{"formula": "ZrBe2As", "sg": "P4/nmm", "xc": "r2SCAN", "D_calc [g/cm3]": 5.15, "E_coh [eV/atom]": 4.13, "electronic DOS g(E_F) [per eV per atom]": 0.375}
{"formula": "P2TeO7", "sg": "P-1", "xc": "rev-vdW-DF2", "D_calc [g/cm3]": 3.90}
{"formula": "Ba2ScSbO6", "sg": "Fm-3m", "xc": "r2SCAN", "D_calc [g/cm3]": 6.42, "decomposition energy ΔE_d (compound minus competing phases) [meV per atom]": -126, "E_coh [eV/atom]": 5.72, "measured": "Ba2ScSbO6 (tetragonal): density 6.54 g/cm³"}
{"formula": "LuPaO4", "sg": "I41/amd", "case": "spin polarisation off", "xc": "r2SCAN", "D_calc [g/cm3]": 10.37, "E_coh [eV/atom]": 7.66}
{"formula": "Na2PdH5", "sg": "P4/mmm", "xc": "linear response in PBEsol", "λ": 0.18}
{"formula": "sodium lanthanum titanate", "sg": "R32", "xc": "r2SCAN, of the electrons alone, at long wavelengths", "index of refraction (n)": 2.423, "optical birefringence": 0.022}
{"formula": "antimonyl iodide", "sg": "Pnma", "xc": "r2SCAN", "electronic contribution to the dielectric constant": 5.61}
{"formula": "TlPbBiF6", "sg": "P3m1", "xc": "the Bethe-Salpeter equation (on r2SCAN's bands)", "lowest singlet exciton binding energy from the Bethe–Salpeter equation [eV]": 0.653, "energy of the first bright exciton relative to the lowest singlet exciton [meV]": 0.000, "total oscillator strength of the lowest bright exciton [per nm³]": 1.29, "first bright exciton's oscillator strength in its most strongly absorbed polarisation [per nm³]": 1.9}